Calculations on the (20-1) surface plane of LSO (Lu2SiO5) (O termination above O) with r2SCAN yield an occupied surface-state level above the bulk VBM of 0.11 eV, a depth of empty surface states below the conduction band minimum of 0.37 eV and a directionally averaged tensile surface stress of 2.2 N/m.

Calculations on Ca2Ti7O16(0001) surface in #148 (3 O termination above 3 Ti) with r2SCAN yield an occupied surface-state level above the bulk VBM of 1.07 eV and a directionally averaged tensile surface stress of 2.5 N/m.

With r2SCAN, we obtain for the (010) surface plane of Na3Th(PO4)(P2O7) in #2 (O termination above a half layer of Na and O) an occupied surface-state level above the bulk VBM of 0.55 eV, a depth of empty surface states below the conduction band minimum of 0.22 eV and a directionally averaged tensile surface stress of 1.4 N/m.

With r2SCAN, we obtain for Mg6Bi2PN(111) surface in #225 (a half layer of P termination above Bi) an occupied surface-state level above the bulk VBM of 0.18 eV, a depth of empty surface states below the conduction band minimum of 0.58 eV and a directionally averaged tensile surface stress of 1.5 N/m.

Calculations on BaMgMnF7(10-3) surface in #14 (a half layer of BaMgMnF7 termination above BaMgMnF7 and BaMgMnF7) with r²SCAN+U yield an occupied surface-state level above the bulk VBM of 0.32 eV and a directionally averaged tensile surface stress of 0.3 N/m.

Calculations on the (010) surface of Gd2MoO6 in C2/c (ending in 2 O over 2 O, 2 O and 3 Gd) with r2SCAN yield an occupied surface-state level above the bulk VBM of 0.48 eV and a directionally averaged tensile surface stress of 0.9 N/m.

With r2SCAN, we obtain for the (100) surface of Ca2SiS4 in Pnma (ending in Ca over 2 S) an occupied surface-state level above the bulk VBM of 0.82 eV and a directionally averaged tensile surface stress of -1.5 N/m.

Calculations on NiAs2O6(10-11) surface in #162 (O termination above O and As) with r²SCAN+U yield an occupied surface-state level above the bulk VBM of 0.61 eV, a depth of empty surface states below the conduction band minimum of 0.17 eV and a directionally averaged tensile surface stress of 1.7 N/m.

With r2SCAN, we obtain for AgCrF7(001) surface in #62 (2 F (out of CrF2) termination above F, Cr (out of CrF2), F, 2 F, F, Ag, Ag, F, 2 F, F, CrF2, F, F and CrF2) an occupied surface-state level above the bulk VBM of 0.26 eV, a depth of empty surface states below the conduction band minimum of 0.23 eV and a directionally averaged tensile surface stress of 0.1 N/m.

With r2SCAN, we obtain for InGa2AlO6(110) surface in #15 (O termination above In) an occupied surface-state level above the bulk VBM of 0.16 eV and a directionally averaged tensile surface stress of 1.7 N/m.

Calculations on K2NaTlO3(001) surface in #14 (2 O termination above NaTl) with r2SCAN yield an occupied surface-state level above the bulk VBM of 0.27 eV and a directionally averaged tensile surface stress of 0.1 N/m.

With r2SCAN, we obtain for K2SbF5(001) surface in #63 (2 F termination above K2SbF) an occupied surface-state level above the bulk VBM of 0.32 eV and a directionally averaged tensile surface stress of 0.1 N/m.

Calculations on SrCaCrF7(010) surface in #62 (F termination above F and SrCaCrF3) with r²SCAN+U yield an occupied surface-state level above the bulk VBM of 0.34 eV and a directionally averaged tensile surface stress of 0.7 N/m.

Calculations on LaSi2P6(130) surface in #36 (P (out of LaSiP2) termination above P, 3 P, LaSiP (out of LaSiP2) and LaSiP) with r2SCAN yield an occupied surface-state level above the bulk VBM of 0.27 eV, a depth of empty surface states below the conduction band minimum of 0.13 eV and a directionally averaged tensile surface stress of 0.4 N/m.

With r2SCAN, we obtain for Mg2OS(010) surface in #59 (Mg2OS termination above Mg2OS) an occupied surface-state level above the bulk VBM of 0.55 eV, a depth of empty surface states below the conduction band minimum of 1.08 eV and a directionally averaged tensile surface stress of 1.9 N/m.

Calculations on C5H4N2O5Pb(001) surface in #14 (H (out of CHON) termination above CON (out of CHON), C3O, CO2N, H, PbH2O, PbH2O, H, CO2N, C3O, CHON, CHON and C3O) with r²SCAN+rVV10 yield an occupied surface-state level above the bulk VBM of 0.13 eV and a directionally averaged tensile surface stress of 0.4 N/m.

With r2SCAN, we obtain for Ca2Ga2O5(010) surface in #46 (a half layer of O termination above O) an occupied surface-state level above the bulk VBM of 0.21 eV and a directionally averaged tensile surface stress of -0.3 N/m.

Calculations on the (102) surface of SrZnO2 in Pnma (ending in SrO over Sr) with r2SCAN yield an occupied surface-state level above the bulk VBM of 0.19 eV, a depth of empty surface states below the conduction band minimum of 0.21 eV and a directionally averaged tensile surface stress of -0.6 N/m.

Calculations on the (01-11) surface of BaCa2MgSi2O8 in P-3 (ending in half a plane of BaCa2 over O) with r2SCAN yield an occupied surface-state level above the bulk VBM of 0.25 eV and a directionally averaged tensile surface stress of 0.5 N/m.

Calculations on Sr6CaSn(BO3)6(31-42) surface in #148 (Sr (out of Sr3B3O5) termination above O, a half layer of O, a half layer of O, Sr2B3O5 (out of Sr3B3O5) and O) with r2SCAN yield an occupied surface-state level above the bulk VBM of 0.65 eV, a depth of empty surface states below the conduction band minimum of 0.76 eV and a directionally averaged tensile surface stress of 0.3 N/m.

Calculations on La3MnGaS7(11-20) surface in #173 (La termination above LaS2) with r2SCAN yield an occupied surface-state level above the bulk VBM of 0.21 eV and a directionally averaged tensile surface stress of 0.3 N/m.

Calculations on Al4Sb3As(210) surface in #215 (a half layer of SbAs termination above Al) with r²SCAN+rVV10 yield an occupied surface-state level above the bulk VBM of 0.34 eV and a directionally averaged tensile surface stress of 0.7 N/m.

Calculations on CrMoF6(01-12) surface in #148 (F termination above 2 F) with r²SCAN+U yield an occupied surface-state level above the bulk VBM of 1.01 eV, a depth of empty surface states below the conduction band minimum of 0.91 eV and a directionally averaged tensile surface stress of 0.0 N/m.

Calculations on BaNi2(AsO4)2(01-15) surface in #148 (O termination above O) with r²SCAN+U yield an occupied surface-state level above the bulk VBM of 0.31 eV, a depth of empty surface states below the conduction band minimum of 0.67 eV and a directionally averaged tensile surface stress of 0.5 N/m.